DFT results

the reaction CCCHO* → CCCO* + H* on Rh(100) by harmonic transition-state theory on rev-vdW-DF2 (remark: this method missed its lab check on barriers) → log10 of the forward rate constant in s⁻¹ (200 °C) 5.5, log10 of the forward rate constant in s⁻¹ (300 °C) 7.1, log10 of the forward rate constant in s⁻¹ (400 °C) 8.2, log10 of the backward rate constant in s⁻¹ (300 °C, per site at unit coverages) 5.8
Mg and Zr co-doped wurtzite AlN (8.33% and 8.33% of cation sites, respectively), ε = +1% (biaxial), (0001) film, Al40Mg4Zr4N48 SQS supercell, collective wurtzite-to-wurtzite inversion via the layered-hexagonal geometry by DFT-PBEsol (remark: not checked against measurements) → switching barrier 222.9 meV per formula unit, energy of the reversed state relative to the start, with the dopants left in place 2.3 meV per formula unit, spontaneous polarization (half the charge switched along c) 116.7 μC/cm²